Calculated properties

We ran RPBE ΔSCF on r2SCAN+rVV10 geometries on a surface Ru atom (bonded to 9 Ru, and to F of the adsorbate; 1.2 Å below the adsorbate-free surface's top heavy atom) beside intact adsorbed SiMe3F on Ru(0001) surface with a 1/4 ML p(2×2) oxygen adlayer in hcp hollow sites (coverage 0.99 per nm²) (remark: its lab check passed, but had no case like this) and found that its Fermi-referenced Ru 3d5/2 XPS binding energy calibrated to a single measured peak is 279.65 eV and its Ru 3d5/2 CLS relative to the substrate component is -0.35 eV.
When a surface Ru atom (bonded to H, 6 Al and 4 Ru, and to S of the adsorbate; 0.2 Å above the adsorbate-free surface's top heavy atom) beside reacted BuSH (split into C4H9S (on Ru) and H (on Ru)) on RuAl(110) (clean surface) (coverage 1.00 per nm²) is calculated with r2SCAN ΔSCF on r2SCAN+rVV10 geometries (remark: its lab check passed, but had no case like this; its calibration, in a metal, may not carry over; other products may be lower), the Fermi-referenced Ru 3d5/2 XPS binding energy calibrated to a single measured peak is 279.10 eV.